Simulation summary

VIrGe (P-6m2, No. 187) was studied in r2SCAN, where its avg. Im ε_inter for λ from 800 to 2500 nm equals 26.
Zr2GeSiSe2 (P-4m2, No. 115) was studied in r2SCAN, where its avg. Im ε_inter for λ from 800 to 2500 nm equals 16.
BaPd2Pt (R-3m) was studied in r2SCAN, where its avg. Im ε_inter for λ from 800 to 2500 nm equals 32.
Within r2SCAN, ZrIr2Zn (P4/mmm, No. 123) is found to have an avg. Im ε_inter for λ from 800 to 2500 nm of 25.
La4O3N (Pm-3m, No. 221) was studied in r2SCAN, where its avg. Im ε_inter for λ from 800 to 2500 nm equals 2.5.
FeAl2B2 (P4/mbm, No. 127) was studied in r2SCAN, where its avg. Im ε_inter for λ from 800 to 2500 nm equals 16.
Within r2SCAN, ZrPd4Zn3 (R-3m, No. 166) is found to have an avg. Im ε_inter for λ from 800 to 2500 nm of 33.
ScZrAs (P4/nmm, No. 129) was studied in r2SCAN, where its avg. Im ε_inter for λ from 800 to 2500 nm equals 25.
Fe2P-type Pt2Ge (P-62m, No. 189) was studied in r2SCAN, where its avg. Im ε_inter for λ from 800 to 2500 nm equals 15.
ScNiAl3 (Pnma, No. 62) was studied in r2SCAN, where its avg. Im ε_inter for λ from 800 to 2500 nm equals 36.
Within r2SCAN, SrAgSi2 (Cmcm, No. 63) is found to have an avg. Im ε_inter for λ from 800 to 2500 nm of 24.
Within r2SCAN, Cu7Ag (Cmmm, No. 65) is found to have an avg. Im ε_inter for λ from 800 to 2500 nm of 3.9.
RhIrPt2 (P4/nmm, No. 129) was studied in r2SCAN, where its avg. Im ε_inter for λ from 800 to 2500 nm equals 91.
Within r2SCAN, DySe (Fm-3m, No. 225) is found to have an avg. Im ε_inter for λ from 800 to 2500 nm of 2.1.
LaMgCuGa (F-43m, No. 216) was studied in r2SCAN, where its avg. Im ε_inter for λ from 800 to 2500 nm equals 21.
Pd2CuAg (R-3m, No. 166) was studied in r2SCAN, where its avg. Im ε_inter for λ from 800 to 2500 nm equals 26.
La2NiRh3Sb4 (P-4m2, No. 115) was studied in r2SCAN, where its avg. Im ε_inter for λ from 800 to 2500 nm equals 26.
Within r2SCAN, Sr2MgRh4P3 (P-4m2, No. 115) is found to have an avg. Im ε_inter for λ from 800 to 2500 nm of 32.
Within r2SCAN, ordered TiGa0.5Al1.5 (Cmmm, No. 65) is found to have an avg. Im ε_inter for λ from 800 to 2500 nm of 35.
Ba3La3YTe8 (R-3m) was studied in r2SCAN+rVV10, where its avg. Im ε_inter for λ from 800 to 2500 nm equals 1.6.
HoCoGa5 (P4/mmm) was studied in r2SCAN, where its avg. Im ε_inter for λ from 800 to 2500 nm equals 29.
Ca5LaMg6 (Immm, No. 71) was studied in r2SCAN, where its avg. Im ε_inter for λ from 800 to 2500 nm equals 26.
Within r2SCAN, Zr5Zn4In (P4/mmm) is found to have an avg. Im ε_inter for λ from 800 to 2500 nm of 33.
Sc3Zr2 (C2/c) was studied in r2SCAN, where its avg. Im ε_inter for λ from 800 to 2500 nm equals 32.
La6RuIr2Au (R3, No. 146) was studied in r2SCAN, where its avg. Im ε_inter for λ from 800 to 2500 nm equals 33.
La2Pd4InAs3 (P-4m2, No. 115) was studied in r2SCAN, where its avg. Im ε_inter for λ from 800 to 2500 nm equals 30.
Within r2SCAN, C49 TiSi2 is found to have an avg. Im ε_inter for λ from 800 to 2500 nm of 24.
Within r2SCAN+rVV10, Ba2PdCuBi2 (P-6m2, No. 187) is found to have an avg. Im ε_inter for λ from 800 to 2500 nm of 10.
YPd9Au2 (P4/mmm, No. 123) was studied in r2SCAN, where its avg. Im ε_inter for λ from 800 to 2500 nm equals 45.
BaLaNi2Sb2 (P-3m1, No. 164) was studied in r2SCAN+rVV10, where its avg. Im ε_inter for λ from 800 to 2500 nm equals 18.
Within r2SCAN, Y8Ru3Au2 (Cmmm, No. 65) is found to have an avg. Im ε_inter for λ from 800 to 2500 nm of 30.
Within r2SCAN, NaTa3N5 (Cmcm, No. 63) is found to have an avg. Im ε_inter for λ from 800 to 2500 nm of 8.5.